crystal & symmetry & case & functional & remark & result \\
\hline
tetragonal MgPt5Al2 (100) surface & I4/mmm, #139 & 6.0 Å thick layer & PBEsol & doubtful & density of states within about 0.2 eV of the Fermi energy 0.564 states/eV per atom \\
monoclinic FePd4Ni7 & P2/m, #10 & - & PET-OMat-S (machine-learned potential) & - & polycrystalline transverse sound velocity 2.658 km/s; Debye temperature derived from elastic moduli 380.9 K \\
orthorhombic UAu2Al2 (110) surface & Cmme, #67 & 4.3 Å thick layer & r²SCAN & not the ground state; doubtful: this method may have relaxed the cell to another structure than the given one & specific surface energy 1.28 J/m2 \\
rhombohedral CsCrTe2 (11-20) surface & R-3m, #166 & 8.3 Å thick layer & LDA & - & WF 3.37 eV \\